## Al/Sc-terminated Al3Sc(111) with adsorbed AlCl4
rev-vdW-DF2 results
remark: some starts fell apart, so it may be short-lived
shortest adsorbate-to-substrate Cl–Al bond distance: 2.77 Å
shortest adsorbate-to-substrate Cl–Sc bond distance: 2.62 Å
r<sub>max</sub>(Al–Cl), adsorbate-internal bonds: 2.22 Å

## AlMe2Cl adsorbed on bare amorphous Al2O3, intact molecule, surface coverage 0.90 nm^-2
r2SCAN+rVV10 results
remark: one small patch, and a learned potential made the glass; at best metastable, as a reacted form is lower in r2SCAN+rVV10
shortest Cl(adsorbate)-Al(surface) bond length: 2.25 Å
shortest Al(adsorbate)-O(surface) bond length: 1.81 Å
largest Δr(Al–Cl) upon adsorption: 0.299 Å
largest Δr(Al–C) upon adsorption: 0.015 Å

## atomic Cl adsorbed on Al-terminated θ-CuAl2(001) precovered with 9.6 Cl per nm², supercell area of 1.46 nm²
rev-vdW-DF2 results
remark: the surface itself rearranges; an adsorbed state may be short-lived; the layer has a lower arrangement that the search missed; may include a further rebuilding of the surface
shortest adsorbate-to-substrate Cl–Al bond distance: 2.13 Å

## clean AlN(10-10) with adsorbed SiCl<sub>4</sub>, intact molecule, surface coverage 1.08 nm^-2
r2SCAN+rVV10 results
remark: at best metastable, as a reacted form is lower in r2SCAN+rVV10
shortest Cl(adsorbate)-Al(surface) bond length: 2.67 Å
largest Δr(Si–Cl) upon adsorption: 0.029 Å

## clean NiAl(110) with adsorbed Cl<sub>2</sub>, coverage 1.08 per nm², reacted: split into 2 × Cl (on Al and Ni), 1 Cl-Cl bond opened
r2SCAN+rVV10 results
shortest Cl(adsorbate)-Al(surface) bond length: 2.38 Å
shortest Cl(adsorbate)-Ni(surface) bond length: 2.36 Å

## CH<sub>3</sub>Cl/Al<sub>3</sub>Ti(110) (Al-terminated)
rev-vdW-DF2 results
shortest adsorbate-to-substrate Cl–Al bond distance: 2.81 Å
r<sub>max</sub>(C–H), adsorbate-internal bonds: 1.10 Å
intra-adsorbate C–Cl bond length: 1.81 Å